- Mn2Au3Al in P4mm: PBEsol heat of formation -0.1 eV/atom
- Pd4NiIn5 in P4/mmm: HSE06 (remark: doubtful: it includes the strain energy of another functional's geometry) heat of formation -0.6 eV/atom
- ordered GaP0.5As0.5 in R-3m: r²SCAN heat of formation -0.3 eV/atom
- Cu4Al in I4/m: rev-vdW-DF2 (remark: doubtful: it includes the strain energy of another functional's geometry) heat of formation -0.1 eV/atom
- Ni9HfTi8 in P31m: PBEsol heat of formation -0.4 eV/atom
- YSc8 in I4/mmm: PBEsol heat of formation 0.1 eV/atom
- SrAgTeF in P4/nmm: OFR2 (remark: doubtful: it includes the strain energy of another functional's geometry) heat of formation -2.0 eV/atom
- KAcCl4 in Fd-3m: r²SCAN heat of formation -2.6 eV/atom
- V2Rh3 in Immm: vdW-DF3-opt2 (remark: doubtful: it includes the strain energy of another functional's geometry) heat of formation -0.4 eV/atom
- ZrTaSi2C4 in P1: r²SCAN heat of formation -0.1 eV/atom
- Sc3Si in Pnma: r²SCAN heat of formation -0.5 eV/atom
- ordered SrAg2Te0.5S1.5 in Amm2: PET-MAD-S 1.6+D3(BJ) (machine-learned potential) heat of formation -0.9 eV/atom
- ZrTiV4Ge4 in P4/m: r²SCAN+rVV10 (remark: doubtful: it includes the strain energy of another functional's geometry) heat of formation -0.4 eV/atom
- ordered Sn0.5Ge0.25Si0.25 in Ama2: r²SCAN heat of formation 0.1 eV/atom
- Pt2Pd8MgInGe2 in I4/mmm: PET-OMat-S (machine-learned potential) heat of formation -0.5 eV/atom
- CoRuAg3Cu3 in P2/m: PBEsol heat of formation 0.3 eV/atom